Compound; Space group; Case; lab value; Functional; Remark; Result
MgGeAs2; I-42d; Cl substituting for As, 1 in 16; -; TM; -; "total spin magnetic moment of the cell 2 Bohr magnetons; maximum site-projected spin moment 0.242 Bohr magnetons"
NbW3S5Te3; P3m1, no. 156; point defect As_S (site 3 of 5), substitution level 1/15; -; r2SCAN+D3(BJ); -; substitution energy 1.59 eV
CaMgP; I4/mmm, no. 139; neutral point defect Vac_P, 30 atoms per supercell, pure elements as reference; -; hybrid DFT (HSE06); doubtful: it includes the strain energy of another functional's geometry; E_form 3.69 eV
SrZn2Al2; -; film with its surfaces parallel to the (100) planes, thickness ≈ 8 Å, indices referred to the ordered cell, In substituted for the outermost Al; -; DFT-PBEsol; doubtful; mean density of states in a window of roughly ±0.2 eV centred on EF 0.555 states/eV per atom
AuInTe2; -; neutral point defect Vac_Au in a sheet, 32 atoms per supercell, pure elements as reference; -; r2SCAN+D3(BJ); doubtful: it includes the strain energy of another functional's geometry; E_form 0.67 eV
CdBiS2Cl; C2/m, no. 12; point defect Te_Cl, substitution level 1/6; -; LC-ωPBE; -; "calculated maximum gap around the Fermi energy 5.689 eV; calculated E_LUMO − E_HOMO 5.689 eV; total spin magnetic moment of the cell 1 Bohr magnetons; maximum site-projected spin moment 0.579 Bohr magnetons"
YAgOSe; R-3m, no. 166; (11-20)-oriented surface, slab thickness = 9.9 Å; -; DFT-PBEsol; -; ionization potential (IP) 4.93 eV
Ni4Zn3Ga; Pmma, no. 51; -; -; DFT (LDA); -; mean density of states in a window of roughly ±0.4 eV centred on EF 0.433 states/eV per atom
SrCuInSe3; P21/m; neutral Cu vacancy, 24-atom cell, from the pure elements; -; r2SCAN+D3(BJ); -; E_form 0.46 eV
Pt8CuAg; P4/m, no. 83; -; -; EAM (force field); -; cell volume per atom 14.6 A^3/atom
NbPt; Pmma, no. 51; (100)-oriented surface, slab thickness = 9.2 Å; bulk NbPt (phase not stated): band gap 0 eV (a metal, no gap); hybrid DFT (HSE06); -; calculated E_gap 0.00 eV
Sc3NiGa3Ge2; P-62m, no. 189; (10-10)-oriented surface, slab thickness = 17.2 Å; -; HSEsol; -; mean density of states in a window of roughly ±0.2 eV centred on EF 0.315 states/eV per atom
WPO5; C2/c, no. 15; point defect Cl_O (site 2 of 3), substitution level 1/20; -; DFT-PBEsol; -; mean density of states in a window of roughly ±0.4 eV centred on EF 0.423 states/eV per atom
RuNi3Pt2; Amm2, no. 38; -; -; DFT (r2SCAN); -; "mean density of states in a window of roughly ±0.4 eV centred on EF 1.121 states/eV per atom; degree of spin polarisation around EF -37.31 %; maximum site-projected spin moment 1.128 Bohr magnetons"
HfMoSn3Se10; Cm, no. 8; 2D form, 1 ML; -; r2SCAN+rVV10; -; calculated E_gap 0.00 eV
MgTi5Ni6; C2/m, no. 12; point defect Sc_Ti (site 2 of 3), substitution level 1/10; -; BEEF-vdW; -; mean density of states in a window of roughly ±0.4 eV centred on EF 1.027 states/eV per atom
GaIn5P3Sb3; Pmm2, no. 25; -; -; LAK; doubtful: it includes the strain energy of another functional's geometry; E_form -0.35 eV atom⁻¹
Ir3RhCo4; R3m, no. 160; (11-20)-oriented surface, slab thickness = 4.0 Å; -; PET-OMat-S (machine-learned potential); -; surface energy 2.49 J/m2
Rb2H2Te; C2/c, no. 15; (010)-oriented surface, slab thickness = 11.8 Å; -; SCAN+rVV10; -; ionization potential (IP) 3.63 eV
TaNbMoCr; F-43m; (110) surface, 4.4 Å film; -; SevenNet-l3i5 (machine-learned potential); -; surface energy 1.98 J/m2
AgTaSe3; Cmcm, no. 63; -; -; DFT (r2SCAN); -; mean density of states in a window of roughly ±0.4 eV centred on EF 0.078 states/eV per atom
MgRh2Bi4; R-3m; -; -; MACE-MPA-0 (machine-learned potential); without LO-TO splitting; maximum zone-center phonon frequency (no LO-TO splitting) 215 cm-1
ordered Hf0.5Zr0.5O2; I4_1md, no. 109; neutral point defect Hf_Zr, 48 atoms per supercell; -; hybrid DFT (HSE06); -; "calculated maximum gap around the Fermi energy 5.984 eV; calculated E_LUMO − E_HOMO 5.984 eV"
Ta3WS6Se2; Imm2, no. 44; neutral point defect Se_S (next to 2 Ta and 1 W), 24 atoms per supercell, pure elements as reference; -; r2SCAN+rVV10+SOC; doubtful: it includes the strain energy of another functional's geometry; E_form 0.53 eV